{"formula": "Si(111), with one H on each top Si atom", "case": "etch step (*Si)SiH2F + H(g) → *Si• + SiH3F(g) (H• breaking the last Si-Si back bond), 1.15 nm² cell", "xc": "HSE06-D3(BJ)//r2SCAN+rVV10 with a CCSD(T) cluster correction", "remark": "this method missed its lab check on barriers; no saddle was found; semilocal DFT tends to lower or remove radicals' barriers", "overall reaction barrier, taken as the greatest climb from any state to a later one on the energy profile including desorption [eV]": 0.22}
{"formula": "N out-diffusion at the stepped Ir(211) surface", "case": "9.6 nitrogen adatoms per square nanometer (7 per cell), all left on the surface but the most weakly bound, which reaches its best buried site no deeper than 2.15 Å from its best site 2.15 to 4.3 Å down", "xc": "BEEF-vdW on rescaled rev-vdW-DF2 geometries", "remark": "not checked against measurements", "overall ΔE‡ (no ZPE correction) [eV]": 1.34}
{"formula": "outward diffusion of boron at the Si/Ti-terminated C54-TiSi₂(131) surface", "case": "cell axes ordered a < b < c, 1.4 B/nm², subsurface (0–2.15 Å) → surface, most stable sites", "xc": "rev-vdW-DF2", "remark": "not checked against measurements; the saddle leads to a state with a displaced host atom", "overall ΔE‡ (no ZPE correction) [eV]": 0.70, "ΔZPE‡ [eV]": -0.02, "pre-exponential factor k0 of the rate coefficient at 300 °C [s⁻¹]": 7.5e+12}
{"formula": "inward diffusion of C at the Ni-terminated δ-Ni₂Si(100) surface", "case": "b<a<c axes, C at 1.9 atoms per nm², from the minimum-energy site in the 0–2.15 Å depth range to the minimum-energy site in the 2.15–4.3 Å depth range", "xc": "rev-vdW-DF2", "remark": "not checked against measurements; the saddle leads to a state with a displaced host atom", "overall ΔE‡ (no ZPE correction) [eV]": 1.58, "ΔZPE‡ [eV]": 0, "pre-exponential factor k0 of the rate coefficient at 300 °C [s⁻¹]": 4.8e+12}
{"formula": "hydroxylated α-Al₂O₃ substrate, (0001) face, bridging OH site density 15.3 nm⁻²", "case": "reaction O-H* + O-Co(C5H5)* → (O)2Co* + CpH (later ligand exchange; following O-H* + CoCp2 → O-Co(C5H5)* + CpH; the grafted Co is bonded to one O and two OH of the surface), in-plane supercell area 1.37 nm²", "xc": "RPBE//r2SCAN+rVV10", "remark": "r2SCAN+rVV10 missed its lab check on barriers; a spin crossing wasn't calculated; the path ends above the lowest product, and the step's own rise may be far lower; the reference surface isn't in its lowest form; the surface rearranged as it relaxed", "energetic span of the reaction path, desorption included (largest rise from any state to a later one) [eV]": 1.71}
{"formula": "(0001)-oriented beta-Si₃N₄ with surface concentrations of 6.0 NH₂/nm2 and 6.0 NH/nm2", "case": "reaction Si-N-H* + Ti(NMe2)4 → Si-N-Ti(NMe2)3* + HNMe2 (next cycle's ligand exchange; following N-H* + SiCl4 → N-SiCl3* + HCl and then N-SiCl3* + NH3 → N-SiCl2(NH2)* + HCl and then N-SiCl2(NH2)* + NH3 → N-SiCl(NH2)2* + HCl and then N-SiCl(NH2)2* + NH3 → N-Si(NH2)3* + HCl; the grafted Si is bonded to one NH of the surface), A_cell = 1.50 nm²", "xc": "rev-vdW-DF2//r2SCAN+rVV10", "remark": "r2SCAN+rVV10 missed its lab check on barriers; includes a rearrangement after desorption", "overall barrier for reaction and desorption, taken as the largest uphill energy difference from any earlier to any later state [eV]": 0.66}
{"formula": "nitrogen in-diffusion at the Mo/Si-terminated tetragonal MoSi₂(110) surface", "case": "N coverage 9.3 nm⁻² (5 per cell), least strongly bound atom, lowest-energy subsurface site at depth ≤ 2.15 Å → lowest-energy site at depth 2.15–4.3 Å, others stay on the surface", "xc": "rev-vdW-DF2", "remark": "not checked against measurements; the layer reconstructs the surface, and other reconstructions may be lower; a whole plane shifted sideways, so it may depend on the slab's size", "overall ΔE‡ (no ZPE correction) [eV]": 3.57, "ΔZPE‡ [eV]": -0.03, "pre-exponential factor k0 of the rate coefficient at 300 °C [s⁻¹]": 9.3e+12}
{"formula": "fluorinated wz-ZnO(101̄0), 11.9 F nm⁻²", "case": "ligand transfer F* + CH3COCl → Cl* + CH3COF, which hands Cl to a top Zn atom (originally bonded to 4 F and 1 O), 1.34 nm² slab cell", "xc": "ωB97M-V//r2SCAN+rVV10", "remark": "r2SCAN+rVV10 missed its lab check on barriers; a higher saddle may lie on the way; a more strongly bound state lies off this path; the barrier may be largely the molecule's release from another site; the surface is metastable, as it has a lower form", "effective barrier including desorption, defined as the largest rise from any state to a later state [eV]": 0.41}
{"formula": "hydroxylated monoclinic HfO₂(1̄11), with 2.3 terminal OH, 2.3 bridging OH and 2.3 H₂O per nm²", "case": "reaction O-H* + WF6 → O-WF5* + HF (first ligand exchange), A_cell = 1.31 nm²", "xc": "r2SCAN+rVV10", "remark": "this method missed its lab check on barriers; a higher saddle may lie on the way; other bonds change too", "overall barrier for reaction and desorption, taken as the largest uphill energy difference from any earlier to any later state [eV]": 1.44}
{"formula": "inward diffusion of S at the ferromagnetic Ni(100) surface", "case": "1.8 S atoms/nm², from the most stable surface site to the most stable site 2.15–4.3 Å below the surface", "xc": "rev-vdW-DF2", "remark": "not checked against measurements; the saddle leads to a state with a displaced host atom", "overall ΔE‡ (no ZPE correction) [eV]": 4.07}
{"formula": "H penetration into Pt(111)", "case": "H coverage 10.6 nm⁻² (5 per cell), least strongly bound atom, lowest-energy adsorption site → lowest-energy subsurface site (depth ≤ 2.15 Å), others stay on the surface", "xc": "rev-vdW-DF2", "remark": "not checked against measurements", "overall ΔE‡ (no ZPE correction) [eV]": 0.87, "ΔZPE‡ [eV]": -0.06, "pre-exponential factor k0 of the rate coefficient at 300 °C [s⁻¹]": 6.7e+12}
{"formula": "α-cristobalite SiO2(101) with 4.9 single silanols per nm²", "case": "reaction O-H* + Nb(NtBu)(NEt2)3 → O-Nb(NtBu)(NEt2)2* + HNEt2 (first ligand exchange), 1.63 nm² cell", "xc": "HSE06-D3(BJ)//r2SCAN+rVV10 with a ωB97M-V cluster correction", "remark": "r2SCAN+rVV10 missed its lab check on barriers; no saddle was found; the barrier from the intact adsorbed state is unknown", "overall barrier for reaction and desorption, taken as the largest uphill energy difference from any earlier to any later state [eV]": 0.41}
{"formula": "hydroxylated h-La₂O₃(0001) with 10.0 OH/nm²", "case": "reaction O-H* + O-ZrCl3* → (O)2ZrCl2* + HCl (later ligand exchange; following O-H* + ZrCl4 → O-ZrCl3* + HCl; the grafted Zr is bonded to one O and two OH of the surface), in-plane supercell area 1.20 nm²", "xc": "ωB97M-V//r2SCAN+rVV10", "remark": "r2SCAN+rVV10 missed its lab check on barriers; a lower path may exist; may be largely strain; other bonds change too; the path ends above the lowest product, and the step's own rise may be far lower", "energetic span of the reaction path, desorption included (largest rise from any state to a later one) [eV]": 2.46}
{"formula": "inward hopping of F at the Si termination of PtSi(011)", "case": "b<a<c axes, F at 1.3 atoms per nm², from the minimum-energy site in the 0–2.37 Å depth range to the minimum-energy site in the 2.37–4.73 Å depth range", "xc": "rev-vdW-DF2", "remark": "not checked against measurements", "overall ΔE‡ (no ZPE correction) [eV]": 1.81, "ΔZPE‡ [eV]": -0.01, "pre-exponential factor k0 of the rate coefficient at 300 °C [s⁻¹]": 4.5e+12}
{"formula": "MgF2(110)", "case": "ligand transfer F* + SiCl3(CH3) → Cl* + SiFCl2(CH3), which hands Cl to a top Mg atom (originally bonded to 5 F), 1.58 nm² cell", "xc": "r2SCAN+rVV10", "remark": "this method missed its lab check on barriers; a more strongly bound state lies off this path", "effective barrier including desorption, defined as the largest rise from any state to a later state [eV]": 0.84}
{"formula": "hydroxylated monoclinic ZrO₂(1̄11) with 2.3 terminal OH, 2.3 bridging OH and 2.3 H₂O per nm²", "case": "etch step *Zr + *OH + HCl(g) + H2O(g) → *Zr-Cl + H2O(g) + H2O(g) (HCl turning OH into H2O, with H2O as the proton's relay), A_cell = 1.33 nm²", "xc": "HSE06-D3(BJ)//r2SCAN+rVV10", "remark": "not checked against measurements; no saddle was found; the barrier from the intact adsorbed state is unknown", "overall reaction barrier, taken as the greatest climb from any state to a later one on the energy profile including desorption [eV]": 1.54}